Computed values

Sc$_3$Ni$_2$Ga in P4/mmm by GGA-PBEsol → K$_0$ 107 GPa
Ba2Mg6Ga3 in P31m, neutral Ga vacancy, 33-atom cell by GGA-PBEsol → D(E) averaged from about 0.4 eV below to about 0.4 eV above E$_F$ 0.659 states/eV per atom
MgIrO$_4$ in P2$_1$/c, (001) face, 7.5 Å film by SG4 (remark: doubtful: it includes the strain energy of another functional's geometry) → γ$_{surf}$ 1.3 J/m²
NdIrP in I4$_1$md, (110) face, 4.3 Å film by GGA-PBEsol → γ$_{surf}$ 1.3 J/m²
TaMo$_5$ in P$\bar{3}$m1, (10$\bar{1}$0) face, 3.9 Å film by GGA-PBEsol → D(E) averaged from about 0.2 eV below to about 0.2 eV above E$_F$ 1.165 states/eV per atom
CaPtAl$_2$, (11$\bar{2}$0)-cut slab, about 9 Å thick (on the ordered crystal's own axes) by WC → D(E) averaged from about 0.2 eV below to about 0.2 eV above E$_F$ 0.473 states/eV per atom
InVSe$_2$ in P$\bar{6}$m2, (11$\bar{2}$0) face, 4.9 Å film by HISS → valence band maximum below the vacuum level 5.4 eV
Al2CO in P-4m2, N substituting for C, 1 in 8 by HSE (remark: doubtful) → total spin magnetic moment of the cell 0.500 μB, highest spin moment of any atom 0.008 μB
SrRuO$_3$ (SRO) in I4/mcm, substitutional Ni impurity at the Ru site, 1 in 8 by GGA-PBEsol (remark: doubtful) → D(E) averaged from about 0.4 eV below to about 0.4 eV above E$_F$ 0.578 states/eV per atom, near-E$_F$ spin polarization -12.27 %, total spin magnetic moment of the cell 10.38 μB, highest spin moment of any atom 1.563 μB
ordered GeS$_{0.5}$Te$_{0.5}$ in P2$_1$/m by GGA-PBEsol → volume per atom 23 Å³ per atom
Hf$_4$Zr$_4$C$_4$N in C2/m by r²SCAN (remark: doubtful: the average over energy may be far from the value at the Fermi level itself, and can even change the other way) → D(E) averaged from about 0.4 eV below to about 0.4 eV above E$_F$ 0.343 states/eV per atom
RuIr3 in P4/mmm by r²SCAN → volume per atom 14 Å³ per atom
YRh2Sn in P63/mmc, (10-10) surface, 7.7 Å film by GGA-PBEsol → theoretical E$_g$ 0.0 eV
L12 Ni$_3$Sn in Pm$\bar{3}$m, substitutional Ge impurity at the Ni site, 1 in 24 by r2SCAN+rVV10 → D(E) averaged from about 0.4 eV below to about 0.4 eV above E$_F$ 0.563 states/eV per atom
CuSnBi in F$\bar{4}$3m, substitutional Al impurity at the Sn site, 1 in 8 by LDA → theoretical energy gap between occupied and unoccupied states 0.000 eV
Mg3Au2In3Ge in Cm by HSE → theoretical E$_g$ 0.0 eV
ZrTaMo$_2$S$_8$ in P$\bar{6}$m2, substitutional As impurity at the S site (site 1 of 4), 1 in 32 by PET-OMAD-S (machine-learned potential) (remark: doubtful: it includes the strain energy of another functional's geometry) → substitution energy 2.3 eV
Sr$_2$B$_2$S$_5$ in P1, neutral S self-interstitial, 36-atom cell, from the pure elements by LDA (remark: doubtful: it includes the strain energy of another functional's geometry) → defect formation enthalpy ΔH$_f$ -0.2 eV
PtSiS, (100)-cut slab, about 9 Å thick, with Se for the outermost S by HSE → valence band maximum below the vacuum level 5.2 eV
CrBr$_2$ (chromium dibromide) in P4$_2$/mnm, (001) face, 7.5 Å film by r2SCAN+rVV10 → net magnetic moment μ 1.3 Bohr magnetons per atom
ordered Cd$_{0.75}$Zn$_{0.25}$Se$_{0.5}$Te$_{0.5}$ in Amm2 by r²SCAN → theoretical largest energy gap near the Fermi level 0.906 eV, theoretical energy gap between occupied and unoccupied states 0.906 eV
MnZnCr$_3$AlSe$_8$ in R3m by MACE-MPA-0 (machine-learned potential) → polycrystalline transverse sound velocity 2.264 km s⁻¹, Debye temperature derived from elastic moduli 271.4 K
ordered Hf$_{1.5}$Zr$_{0.5}$NbN$_3$ in P$\bar{6}$m2, neutral vacancy on the N sublattice (next to 3 Hf and 3 Nb), 48-atom cell, from the pure elements by HSE (remark: doubtful: it includes the strain energy of another functional's geometry) → defect formation enthalpy ΔH$_f$ 2.9 eV
FeCo$_6$Ni$_5$ in Immm, (001) face, 15.5 Å film by r²SCAN → γ$_{surf}$ 2.5 J/m²